Calculated properties

Q: What does r²SCAN+rVV10 give for the reaction NH2* + H* → NH3(g) (recombinative desorption) at an adatom and the nearest rest atom (N-H and Al-NH2) on otherwise H-covered AlN(0001)-2×2 with N adatoms (periodic cell with a 1.00 nm² cross section)?
A: The H-N distance at the transition state (a bond that the reaction forms) is 1.27 Å, the N-H distance at the transition state (a bond that the reaction breaks) is 1.50 Å, the Al-N distance at the transition state (a bond that the reaction breaks) is 2.00 Å and the lower bound on the transition state's imaginary frequency is 1195 cm-1.

Q: What does r²SCAN+rVV10 give for a freestanding ZrO2 membrane with (001) faces and 6 cation layers, derived from the polar oIII polymorph (Pca2_1) (polar c axis, 2 NH3 adsorbed on each surface per 27 Å² cell, surfaces labeled by the as-cut polarization) (remark: not checked against measurements; the film left that phase as it relaxed, and what it became depends on the search; rough)?
A: The energy of a triplet state above the singlet is 4.2 eV.

Task: estimate the LAK on r²SCAN geometries result for an O atom (bonded to 3 In and 1 Zn; 3.21 Å from the defect) at an O vacancy holding one H (charge +1; as H on metal; the missing O was bonded to 3 In and 1 Zn; nearest metals Zn at 1.9 Å, In at 2.2 Å, In at 2.4 Å, In at 2.6 Å and In at 3.5 Å) in In-Ga-Zn oxide (amorphous, 2:1:1 metal atomic ratio) (remark: such values missed their lab check; a learned potential made the glass; the sign means little, as η is near 1).
Answer: quadrupole coupling C_Q of ¹⁷O -2.19 MHz

Task: estimate the scalar-relativistic r²SCAN result for the He–W pair (neutral atoms, isolated) (lowest state found, referenced to the free atoms) (remark: not checked against measurements).
Answer: interaction energy (0.35 Å apart) 673.4 eV, interaction energy (0.4 Å apart) 476.5 eV, interaction energy (0.45 Å apart) 344.1 eV and interaction energy (0.5 Å apart) 252.7 eV

Task: estimate the r²SCAN+rVV10 result for dimethylbis(methylcyclopentadienyl)hafnium adsorbed on amorphous SiO2 with 4.1 OH per nm² (1.45 nm² cell) (remark: not checked against measurements; one patch of a glass that a learned potential made; the slab has a lower form).
Answer: molecular adsorption energy (negative if bound) -1.05 eV

Q: What does r²SCAN+rVV10//rev-vdW-DF2 give for the reaction Ti(N(CH3)2)2Cl* → Ti(N(CH3)2)2* + Cl* on Al-terminated Al3Ti(110) (remark: the same calculation in rev-vdW-DF2 missed its lab check; may include the slab's own magnetism)?
A: The activation barrier from the adsorbed reactant is 0.38 eV.

Task: estimate the PBE0-D3(BJ)//ωB97X-D3(BJ) result for the reactant complex of the gas-phase reaction MoH2Cp2 + Si(NH2)3 → MoHCp2 + SiH(NH2)3 (doublet; second reactant: a molecular model of a K centre, which is a threefold Si with an unpaired electron; surface modeled: silicon nitride) (remark: not checked against measurements).
Answer: enthalpy at 298 K relative to the separated reactants -106.9 kJ/mol

Task: estimate the r²SCAN+rVV10 result for t-phase Hf0.5Zr0.5O2 (P42/nmc) with 6.25% Lu (cation-site basis) and 1.56% compensating O vacancies (O-site basis) (no applied stress, one SQS realization with cell contents Hf15Zr15Lu2O63) (remark: not checked against measurements).
Answer: mean optical permittivity 4.89

Task: estimate the scalar-relativistic MP2 result for the Zr–Os pair (neutral atoms, isolated) (lowest state found, referenced to the free atoms) (remark: not checked against measurements; less sure, as one determinant describes the pair poorly).
Answer: interaction energy (0.8 Å apart) 626.3 eV

Q: What does r²SCAN+rVV10 give for the reaction Co(CO)3(NO) → O* + C3CoNO3* on clean Cu(111) (lateral cell area: 0.88 nm²) (remark: this method missed its lab check on barriers)?
A: The activation barrier (from the adsorbed state) is 0.67 eV and the transition-state energy (relative to the separated reactants) is -0.43 eV.

Q: What does r²SCAN+rVV10 give for a surface Si atom (bonded to 4 N; 3.2 Å below the surface's top heavy atom; one of 9 alike) of β-Si3N4(0001) with 6.0 Cl and 6.0 NH per nm²?
A: The shortest bond length Si-N is 1.70 Å and the longest bond length Si-N is 1.74 Å.

Task: estimate the r²SCAN+rVV10 result for free-standing defect-free h-BN monolayer with one Mn adatom, at 4% biaxial tensile strain (as adsorbed, periodic sheet model with 72 atoms).
Answer: highest filled level relative to the vacuum (on the atom's side) -4.44 eV and lowest empty level relative to the vacuum (on the atom's side) -2.68 eV

Q: What does PBEsol on r²SCAN geometries give for Co solute in titanium nitride (Ti2N) (P42/mnm) (rich limits from the elemental reference phases or the onset of spontaneous vacancy formation, neglecting secondary compound phases) (remark: not checked against measurements)?
A: The equilibrium activation energy of diffusion as an interstitial, from its most stable site (Ti-rich) is 1.29 eV and the equilibrium activation energy of diffusion as an interstitial, from its most stable site (N-rich) is 2.92 eV.

Task: estimate the rev-vdW-DF2 result for the reaction cyclo[C(CCH)CCHCHCHCH]* → cyclo[C(C)CCHCHCHCH]* + CH* on Mo(110) (remark: not checked against measurements).
Answer: reaction energy (each species adsorbed separately) -0.04 eV

Q: What does LAK on r²SCAN geometries give for a Zn atom (bonded to 4 O at 1.91 to 2.01 Å) in a-GaZnO (Ga:Zn = 1:2) (defect-free quenched configuration #1) (remark: such values missed their lab check; a learned potential made the glass)?
A: The quadrupole coupling C_Q of ⁶⁷Zn is 14.1 MHz.

Task: estimate the HSE result for tetragonal (P42/nmc) ZrO2 with Sc on 12.5% of the cation sites and Ta on 12.5% of the cation sites (stress-free, one quasi-random Zr24Sc4Ta4O64 cell) (remark: not checked against measurements; the tetragonal cell is distorted, and is tetragonal only on average).
Answer: mean optical permittivity 4.66

Q: What does optB86b-vdW on r²SCAN geometries give for cobalt diffusing by the vacancy mechanism in niobium carbide (NbC) (Fm-3m) (C-site substitutional–vacancy pair, vacancy also on the C site) (remark: not checked against measurements)?
A: The solute-vacancy binding energy (positive if they attract) is 0.01 eV.

Task: estimate the r²SCAN+rVV10//rev-vdW-DF2 result for the reaction of adsorbed RuCl4 with adsorbed H to form adsorbed RuCl3 and adsorbed HCl on the (110) surface of CsCl-structured RuSi terminated by both Ru and Si (remark: the same calculation in rev-vdW-DF2 missed its lab check; only an estimate, as no saddle converged).
Answer: activation barrier from the separately adsorbed reactants 1.17 eV

Q: What does PBEsol (partly with r²SCAN force constants) + T-matrix and Boltzmann transport give for interstitial lithium (Li(i)) in rock-salt MgO (q = +1, n_def = 1 × 10²⁰ cm⁻³, no scattering by free carriers) (remark: the same calculation in r2SCAN missed its lab check on dopants that give free carriers; the defect's scattering is probably a little low)?
A: The reduction of the lattice thermal conductivity at 300 K is 23 % and the added thermal resistivity at 300 K is 5.4 m K/kW.

Task: estimate the rev-vdW-DF2 result for CH3C(CH)OH* → CH3C(CH)O* + H* on the Al-terminated RuAl(100) surface (remark: this method missed its lab check).
Answer: activation barrier from the adsorbed reactant 0.38 eV

Q: What does r²SCAN+rVV10//rev-vdW-DF2 give for the reaction 19/6 NiAl(s) + NiCl2(g) → 5/6 Ni5Al3(s) + 2/3 AlCl3(s) (remark: this method missed its lab check, putting depositions too far uphill)?
A: The electronic reaction energy is -3.54 eV, the reaction free energy with each gas at 1 bar (200 °C) is -2.46 eV, the reaction free energy with each gas at 1 bar (300 °C) is -2.25 eV and the reaction free energy with each gas at 1 bar (400 °C) is -2.04 eV.

Q: What does scalar-relativistic r²SCAN give for a free pair of neutral calcium atoms (lowest electronic state found, unrestricted calculation)?
A: The net number of unpaired spins (1.2 Å apart) is 2, the net number of unpaired spins (1.3 Å apart) is 2, the net number of unpaired spins (1.4 Å apart) is 2, the net number of unpaired spins (1.5 Å apart) is 2, the net number of unpaired spins (1.6 Å apart) is 2 and the net number of unpaired spins (1.8 Å apart) is 2.

Q: What does rev-vdW-DF2 give for inward diffusion of C at the Si-terminated IrSi(011) surface (axes b < a < c, 1.3 C atoms/nm², from its most stable site up to 2.15 Å deep to that 2.15 to 4.3 Å deep) (remark: not checked against measurements; a whole plane shifted sideways, so it may depend on the slab's size)?
A: The overall barrier (without zero-point energy) is 1.47 eV, the zero-point correction to the barrier is -0.02 eV and the rate prefactor (300 °C) is 7.1e+12 s⁻¹.

Q: What does r²SCAN give for polar orthorhombic (Pca21) ZrO2 with Sn on 6.25% of the cation sites (fully relaxed (zero stress), one Zr30Sn2O64 SQS realization, single ferroelectric domain, Voigt axes 1 ∥ long lattice vector and 3 ∥ P counted from fluorite) (remark: not checked against measurements)?
A: The piezoelectric constant e33 is -2.02 C/m², the piezoelectric constant e31 is -2.94 C/m², the piezoelectric constant e32 is -2.27 C/m², the piezoelectric constant e15 is -0.44 C/m² and the piezoelectric constant e24 is 0.61 C/m².

Q: What does LDA give for Sr3Zr2O7 in the Ruddlesden-Popper structure ((001) film at +2% biaxial strain, space group Cmc21) (remark: not checked against measurements)?
A: The strain energy relative to the stress-free cell is 96.4 meV per formula unit and the mean in-plane stress (positive if tensile) is 4.5 GPa.

Q: What does r²SCAN+rVV10 give for SiH4 on clean Au(111) (0.86 intact molecules per nm²) (remark: the real surface's reconstruction is left out)?
A: The net Bader charge on the adsorbate is 0.03 e and the work function change on adsorption is -0.25 eV.

Q: What does r²SCAN ΔSCF on r²SCAN+rVV10 geometries give for a C atom (bonded to O and 2 C, and to O of the surface) of intact adsorbed acetone on a-HfO2 (6.7 OH/nm²) (adsorbed at an areal density of 0.84/nm²) (remark: its lab check passed, but had no case like this; one small patch, and a learned potential made the glass; a bond of the surface opens)?
A: The core-level C 1s binding energy (from the vacuum level of the adsorbate-free surface, calibrated to one measured line) is 292.54 eV.

Q: What does LAK on r²SCAN geometries give for an O atom (neighbours Ga at 1.79 Å (which has 4 O), Zn at 1.92 Å (3 O), Zn at 1.93 Å (4 O); 2.71 Å from the defect) at an O vacancy (charge 0; the missing O was bonded to 1 Ga and 2 Zn; nearest metals Ga at 1.6 Å, Zn at 1.6 Å, Zn at 1.7 Å, Zn at 3.2 Å and Ga at 3.3 Å) in a-GaZnO (Ga:Zn = 1:5) (remark: such values missed their lab check; a learned potential made the glass)?
A: The quadrupole coupling C_Q of ¹⁷O is 3.59 MHz and the field-gradient asymmetry η is 0.72.

Q: What does harmonic transition-state theory on r²SCAN+rVV10//rev-vdW-DF2 give for the reaction Ti(N(CH3)2)2(Cp)* → Ti(N(CH3)2)2* + (Cp)* on Si-terminated C54-TiSi2(111) (remark: the same calculation in rev-vdW-DF2 missed its lab check on barriers; the surface itself rearranges; the barrier may be too low, as DFT didn't follow the whole path; DFT didn't follow the whole path)?
A: The log10 of the backward rate constant in s⁻¹ (300 °C, per site at unit coverages) is 5.1.

Q: What does ωB97M-V//ωB97X-D3(BJ) give for the gas-phase dissociation MoCl4Br⁻ → MoCl3Br + Cl⁻ (remark: not checked against measurements; far from the other functionals)?
A: The dissociation energy at 0 K is 2.52 eV.

Task: estimate the rev-vdW-DF2 result for the reaction CH3CH2CH2CH* → CH3CH2CH2C* + H* on Ru(10-11).
Answer: C-H distance in the transition state (breaking bond) 1.44 Å, magnitude of the transition state's imaginary frequency (rigid slab) 515 cm-1, net Bader charge on the adsorbate in the transition state -0.49 e and zero-point correction to the forward barrier -0.12 eV

Q: What does B2GP-PLYP-D3(BJ)//ωB97X-D3(BJ) give for the gas-phase dissociative ionization e⁻ + nPrOH → CH3CH2CH2O + H⁺ + 2 e⁻ (parent molecule: 1-propanol) (remark: this method's mean absolute error is over its lab check's limit)?
A: The thermochemical threshold energy at 0 K is 17.90 eV.